We ran r²SCAN+U on rhombohedral Fe2(SO4)3 and found that its mean Bader atomic volume of iron is 7.5 Å3, its mean Bader atomic volume of sulfur is 3.4 Å3 and its mean Bader atomic volume of oxygen is 15.4 Å3. We ran r2SCAN meta-GGA on Sm2OSeF2 in P63/m and found that its mean Bader atomic volume of samarium is 15.7 Å3, its mean Bader atomic volume of oxygen is 12.4 Å3, its mean Bader atomic volume of selenium is 30.8 Å3 and its mean Bader atomic volume of fluorine is 12.9 Å3. When tetragonal LaFeP2 in #129 is calculated with r2SCAN meta-GGA, the mean Bader atomic volume of lanthanum is 20.9 Å3, the mean Bader atomic volume of iron is 11.5 Å3 and the mean Bader atomic volume of phosphorus is 21.4 Å3. We ran r2SCAN meta-GGA on monoclinic PdAu3Al2 in #12 and found that its mean Bader atomic volume of palladium is 22.4 Å3, its mean Bader atomic volume of gold is 20.1 Å3 and its mean Bader atomic volume of aluminum is 7.1 Å3. When monoclinic La2Pt6Ge in #12 is calculated with r2SCAN meta-GGA, the mean Bader atomic volume of lanthanum is 19.1 Å3, the mean Bader atomic volume of platinum is 20.1 Å3 and the mean Bader atomic volume of germanium is 13.2 Å3. When orthorhombic Sr2Au5Si3 in #72 is calculated with r2SCAN meta-GGA, the mean Bader atomic volume of strontium is 18.1 Å3, the mean Bader atomic volume of gold is 24.7 Å3 and the mean Bader atomic volume of silicon is 15.7 Å3. When rhombohedral LuGa(BO3)2 in #148 is calculated with r2SCAN meta-GGA, the mean Bader atomic volume of lutetium is 11.8 Å3, the mean Bader atomic volume of gallium is 6.9 Å3, the mean Bader atomic volume of boron is 1.5 Å3 and the mean Bader atomic volume of oxygen is 12.8 Å3. We ran r2SCAN meta-GGA on Ba8RhPtAg2 in P2/m and found that its mean Bader atomic volume of barium is 44.3 Å3, its mean Bader atomic volume of rhodium is 47.9 Å3, its mean Bader atomic volume of platinum is 49.7 Å3 and its mean Bader atomic volume of silver is 55.5 Å3.